ZnEt2 adsorbed on fluorinated α-Al2O3(1-102), with 8.2 terminal F and 8.2 bridging F per nm², molecular adsorbate, areal density 0.82 nm⁻² by ωB97M-V//r²SCAN+rVV10 (remark: not checked against measurements; the surface is metastable, as it has a lower form; at best metastable, as a reacted form is lower in r2SCAN+rVV10) → adsorbate binding energy Eb (more negative = stronger binding) -0.52 eV
amorphous In-Ga-Zn oxide (In:Ga:Zn = 4:2:3), O atom (bonded to 1 In, 1 Ga and 2 Zn; 3.51 Å from the defect) at an O vacancy (charge 0; the missing O was bonded to 2 In and 2 Zn; nearest metals Zn at 1.8 Å, In at 1.9 Å, Zn at 2.1 Å, In at 2.4 Å and Ga at 3.4 Å) by r2SCAN (remark: such values missed their lab check; a learned potential made the glass; the sign means little, as η is near 1) → ¹⁷O C_Q -0.97 MHz, electric field gradient asymmetry parameter 0.99
B1 MgO, Na–Ti defect pair (Na_Mg–Ti_Mg), global-minimum configuration found for each charge state by HSE06 (remark: not checked against measurements) → relaxation volume in charge state -1 with the Fermi level at the valence band maximum 9.1 Å^3, relaxation volume in charge state -1 with the Fermi level at the conduction band minimum -1.2 Å^3
wurtzite GaN in No. 186, Mg–vacancy defect pair (Mg_Ga–V_Ga), spin magnetic moments of 2 and 3 μB in charge states 0 and -1, respectively, metastable in charge state 0 by HISS (remark: may be a broken-symmetry spin state; the spin is unsure) → ΔQ (0/-1) 1.92 amu^½ Å, largest atom displacement on changing charge state, 0/-1 0.16 Å
C migration toward the Si/Ti-terminated (0001) face of Ti₅Si₃ from just beneath it, carbon at 2.1 atoms per nm², moving from its lowest energy minimum at depths of 2.15 to 4.3 Å to its lowest at depths up to 2.15 Å by r²SCAN+rVV10 + harmonic transition-state theory on rescaled rev-vdW-DF2 geometries and vibrations (remark: not checked against measurements; the slab may have a lower magnetic state) → decimal logarithm of the rate constant k in reciprocal seconds at 200 °C -25.1, decimal logarithm of the rate constant k in reciprocal seconds at 300 °C -18.4, decimal logarithm of the rate constant k in reciprocal seconds at 400 °C -13.7
AsH3 adsorbed on hydroxylated monoclinic HfO2(-111), with 2.3 terminal OH, 2.3 bridging OH and 2.3 H2O per nm², coverage 0.76 per nm², intact by HSE06-D3//r²SCAN+rVV10 (remark: not checked against measurements) → adsorbate binding energy Eb (more negative = stronger binding) -0.67 eV
gaseous InCl3(OMe2), name: trichloro(dimethyl ether)indium by G0W0@ωB97X-D3(BJ)//ωB97X-D3(BJ) (remark: not checked against measurements) → electron binding energy of occupied level 2, numbered downward from the highest with degenerate levels taken together 11.5 eV, electron binding energy of occupied level 3, numbered downward from the highest with degenerate levels taken together 11.8 eV, electron binding energy of occupied level 4, numbered downward from the highest with degenerate levels taken together 12.3 eV, electron binding energy of occupied level 5, numbered downward from the highest with degenerate levels taken together 12.6 eV, electron binding energy of occupied level 6, numbered downward from the highest with degenerate levels taken together 12.7 eV, electron binding energy of occupied level 7, numbered downward from the highest with degenerate levels taken together 13.8 eV
Al diffusion along the coincidence interface of Ru(0001) with N-terminated TiN(111), matched at 16:13 surface cells, rotated by 13.9°, TiN strained by 0.3% and 0.3% by r2SCAN (remark: this method missed its lab check; an idealized interface) → migration barrier of the Al_Ru–V_Ru complex in the [21̄1̄0] direction 2.36 eV, migration barrier of the Al_Ru–V_Ru complex in the [011̄0] direction 2.36 eV
metathesis reaction PtHF₅ + BH₃ → PtH₂F₄ + BH₂F in the gas phase by PBE0-D3(BJ)//ωB97X-D3(BJ) (remark: not checked against measurements; a species has a lower, rearranged form; strong spin-orbit coupling is left out) → enthalpy of reaction at 298 K -586.2 kJ/mol
H/Ge(001)-(2×1), reaction SnH4(g) + H* → SnH3* + H2(g) (exchange with a surface group; the two bonds swap partners) at a surface Ge atom, 2.56 nm² supercell by transition-state theory on RPBE//r²SCAN+rVV10 (remark: not checked against measurements) → log10 r (r in s⁻¹ per free site), from the gas phase at 1 Torr and 300 °C -12.9, log10 r (r in s⁻¹ per free site), from the gas phase at 1 Torr and 400 °C -10.5, log10 r (r in s⁻¹ per free site), from the gas phase at 1 Torr and 500 °C -8.8
Si₂N₂O (amorphous), reaction Si-N + HCl → Si-Cl + H-N of one molecule with one Si-N bond, one 1.73 Å Si-N bond singled out for a low TS, attacked Si center bearing 1 O and 3 N, outgoing N attached to 3 Si with its other bonds 93° and 156° from the one that breaks by r²SCAN on r²SCAN+rVV10 geometries (remark: barely checked against measurements; a learned potential made the glass; probably about 0.2 eV too low, to judge by coupled cluster on molecules; the attacked bond doesn't fully break; a higher saddle may lie on the way) → TS energy (relative to the isolated molecule and bare glass) 1.29 eV, barrier to reaction from the molecule's energetically most favourable state beside the bond 0.65 eV
rutile GeO2 in P42/mnm, interstitial Co by HSE06 (remark: a lower state may be missing; less sure for a partly filled d or f shell; the host's gap may be too narrow; this method missed its lab check) → trap level Et − Ev (2+/3+) 1.45 eV, trap depth Ec − Et (2+/3+) 2.33 eV, trap level Et − Ev (+/2+) 2.99 eV, trap depth Ec − Et (+/2+) 0.79 eV
reaction Ru(CH2CHCHCH2)(PhEt)(g) + 4 CH3CH2OH(g) → Ru(s) + 4 CH3CHO(g) + 6 C2H4(g), PhEt: ethylbenzene by CCSD(T) with measured sublimation enthalpies → ΔrH(298 K) 4.11 eV
W in Pm-3n, Br migration by the interstitial mechanism by RPBE + harmonic transition-state theory on rescaled r²SCAN geometries and vibrations (remark: not checked against measurements; the small cell strains the saddle, raising its energy; most of the impurity would be trapped at vacancies, so a measured diffusivity would be lower) → log10 diffusivity (m²/s, T = 100 °C) -16.0, log10 diffusivity (m²/s, T = 400 °C) -11.6, log10 diffusivity (m²/s, T = 800 °C) -9.6, activation energy for diffusion from the Arrhenius slope at 400 °C 0.72 eV, log₁₀ of the diffusivity prefactor in m²/s at 400 °C -6.2
O vacancy in amorphous SiO₂ stack with TiN(001) electrodes and 1.7 extra O per nm², distance to the outermost electrode plane 6.2 Å, interface 2, in am-SiO₂, coordination 2 Si, sheet density 8.6×10¹³ cm⁻² by r2SCAN (remark: one site in one model) → stable charge state for EF at the electrode Fermi level 0.00 e, Bader charge transfer from defect to electrode, in electrons gained by the electrode -0.01, shortest cross-vacancy Si-Si distance 2.45 Å
S adatom on Mo(111), S at its most stable site, 1.9 atoms/nm² by rev-vdW-DF2 → S vib. freq. (fixed host, min. of 3 modes) 147 1/cm, vibrational wavenumber of S in the frozen host (intermediate mode of three) 265 1/cm, S vib. freq. (fixed host, max. of 3 modes) 270 1/cm